According to ωB97X-D3(BJ), gaseous WCl5(NMe3)⁺ (singlet, cation of: pentachloro(trimethylamine)tungsten) has a Hirshfeld charge on the W atom of 0.62 e, a least positive Hirshfeld charge on one Cl atom of 0.00 e, a most positive Hirshfeld charge on one Cl atom of 0.06 e and a Hirshfeld charge on the trimethylamine ligand of 0.33 e.
According to ωB97X-D3(BJ), gaseous WCl5(NEt2)⁻ (doublet, anion of: pentachloro(diethylamido)tungsten) has a Hirshfeld charge on the W atom of 0.48 e, a least positive Hirshfeld charge on one Cl atom of -0.35 e, a most positive Hirshfeld charge on one Cl atom of -0.23 e, a Hirshfeld charge on the diethylamido ligand of -0.19 e, a Hirshfeld spin population on the W atom of 0.82 and a lowest Hirshfeld spin population on one Cl atom of 0.04.